[r²SCAN] VW2 in I4/mmm: volume = 14.9 Å³ per atom
[HSE06] BaSr3Pt4Te4 in C2/m: volume = 27.1 Å³ per atom
[PBEsol] GdAuSn in P6_3mc: volume = 23.2 Å³ per atom
[PET-OMAD-S (machine-learned potential)] TiAuZn2 in Fm-3m: volume = 14.7 Å³ per atom
[MACE-MPA-0 (machine-learned potential)] MgYZn2In in F222: volume = 21.3 Å³ per atom
[rev-vdW-DF2] FeCoPI in Pmm2: volume = 18.5 Å³ per atom
[r2SCAN+D3(BJ)] Ti2Sn3S4Se6 in Cm: volume = 23.5 Å³ per atom
[OFR2] MoIr4Rh2Ga in P4/mmm: volume = 14.0 Å³ per atom
[PBEsol] Nb4Si4BiSb3 in I4mm: volume = 18.2 Å³ per atom
[PBEsol] LaPtAs in P-6m2: volume = 21.9 Å³ per atom
[PBEsol] Hf4Zn2In5 in P2/m: volume = 19.9 Å³ per atom
[r2SCAN+rVV10] CoNi3Pt4Se16 in P1: volume = 19.5 Å³ per atom